Task: estimate the r2SCAN meta-GGA result for CsMg₂Zn₂P₃ [P4/mmm].
Answer: magnetic moment 0.00 μB/atom

Q: What does r2SCAN+U+rVV10 give for Cs2NaFeCl6 [R3m]?
A: The mass density is 3.34 g/cm^3.

Q: What does r2SCAN+rVV10 give for Sc₂InCl₂F₅ [Amm2]?
A: The volume per atom is 20.6 Å3/atom.

Q: What does r2SCAN+rVV10 give for MgGaBiTe [Pmm2] (remark: the crystal is unstable)?
A: The energy required to release Te as the elemental solid is 1.4 eV per Te atom.

Task: estimate the r2SCAN meta-GGA result for Hf3Ta2Ir3 [P4mm].
Answer: magnetic moment 0.00 μB/atom

Task: estimate the r2SCAN meta-GGA result for Fe₂RhPt [I4/mmm].
Answer: calculated band gap E_g 0.00 eV

Q: What does r2SCAN+D4 with independent particles and HSE06's gap give for AuBr [Cmcm] (gap: HSE06, wavelength: 589, thickness: 500)?
A: The electronic contribution to the relative permittivity at the independent-particle level is 4.93.

Task: estimate the HSE06 hybrid DFT result for Ge₂HS₄Br [P1].
Answer: calculated direct gap E_g^dir 3.87 eV

Task: estimate the r2SCAN meta-GGA result for LaMg₃P₃ [P3̄1m].
Answer: mass density 3.03 g/cm^3, formation energy with respect to competing phases 55 meV/atom and E_coh 3.80 eV per atom

Task: estimate the r2SCAN meta-GGA result for GdRu2B2 [Fddd].
Answer: mass density 8.78 g/cm^3, formation energy with respect to competing phases -52 meV/atom, E_coh 6.39 eV per atom and density of states at the Fermi level 0.31 per eV per atom

Task: estimate the HSEsol result for Na2TeBr6 [P-31m].
Answer: calculated direct gap E_g^dir 3.01 eV, mass density 3.92 g/cm^3 and formation energy with respect to competing phases 64 meV/atom

Task: estimate the DFT (PBE) result for Cr₂PtGe [P4/mmm].
Answer: E_form -0.16 eV per atom

Q: What does r2SCAN+U+rVV10 give for KVI₃ [Fddd]?
A: The volume per atom is 38.5 Å3/atom.

Q: What does r2SCAN meta-GGA give for TaNb2Au2 [I4/mmm] (no spin)?
A: The shear modulus G is 66 GPa and the Young's modulus is 177 GPa.

Task: estimate the r2SCAN meta-GGA result for YTiGe [P4/nmm].
Answer: magnetic moment 0.16 μB/atom

Task: estimate the PBEsol+DMFT at 600 K with a fixed double counting, paramagnetic result for YZr3Co8In4 [Pm-3m] (double counting: fixed, kelvin: 600).
Answer: DMFT spectral gap in the paramagnetic state 0.0 eV, effective mass enhancement from dynamical mean-field theory 2.0, Sommerfeld parameter γ per f.u. in dynamical mean-field theory (DMFT) 113.3 mJ/(mol K²), largest persistent on-site moment along one axis in the paramagnetic DMFT solution 0.5 Bohr magnetons and largest single-axis instantaneous local moment from dynamical mean-field theory 1.49 Bohr magnetons

Task: estimate the r2SCAN meta-GGA result for LiCaVO₄ [I4̄].
Answer: volume per atom 12.2 Å3/atom

Task: estimate the r2SCAN meta-GGA result for L10 VPt.
Answer: mass density 14.38 g/cm^3, formation energy with respect to competing phases 41 meV/atom, E_coh 5.81 eV per atom and density of states at the Fermi level 0.64 per eV per atom

Task: estimate the r2SCAN meta-GGA result for KNaBe₂F₆ [C2/c].
Answer: magnetic moment 0.00 μB/atom

Task: estimate the r2SCAN+U result for Cr₂SbO₆ [P4₂/mnm].
Answer: E_form -2.02 eV per atom

Q: What does PBE0 give for Ba₄Mg₃(CO₃)₆(C₂O₄) [P1̄]?
A: The calculated band gap E_g is 5.60 eV.

Q: What does r2SCAN+U give for Ni₂FeO₃(OH) [Pm]?
A: The magnetic moment is 0.12 μB/atom.

Q: What does r2SCAN+D4 give for MoSi₂N₄ [P6₃/mmc]?
A: The magnetic moment is 0.00 μB/atom.

Q: What does r2SCAN meta-GGA give for EuRhSi3 [I4mm]?
A: The shear modulus G is 59.5 GPa and the Young's modulus is 152 GPa.

Task: estimate the DFT (PBE) result for K₂CrSe₂ [Cmc2₁].
Answer: E_form -0.81 eV per atom

Task: estimate the r2SCAN meta-GGA result for NiPd [P4/nmm].
Answer: mass density 10.67 g/cm^3, formation energy with respect to competing phases 21 meV/atom, E_coh 4.37 eV per atom and density of states at the Fermi level 0.73 per eV per atom

Q: What does r2SCAN meta-GGA give for Sc2Ni2Si [Fdd2]?
A: The E_form is -0.70 eV per atom.

Task: estimate the r2SCAN meta-GGA result for MnPdAs [P21/m].
Answer: site magnetic moment (max.) 3.66 Bohr magnetons, saturation magnetic polarisation J_s 0.00 T, Fermi-level spin polarization magnitude 0.0 % and ferromagnetic stabilization energy relative to the lowest competing magnetic order -94 meV per magnetic atom

Q: What does HSE06 hybrid DFT give for MnF₃ [C2/m]?
A: The calculated direct gap E_g^dir is 4.00 eV and the mass density is 3.35 g/cm^3.
When MnF3 (triclinic, distorted rhombohedral, P-1) is measured, the density is 3.66 g/cm³ (powder, X-ray diffraction).

Task: estimate the r2SCAN0 result for Fr₂NaLaCl₆ [P3̄m1].
Answer: calculated band gap E_g 7.24 eV

Q: What does r2SCAN meta-GGA give for EuPdGa₂ [Cmcm]?
A: The mass density is 8.15 g/cm^3, the formation energy with respect to competing phases is 34 meV/atom, the E_coh is 3.70 eV per atom and the density of states at the Fermi level is 0.75 per eV per atom.

Task: estimate the HSEsol result for Cd4Br3Cl5 [P-3m1].
Answer: volume per atom 28.4 Å3/atom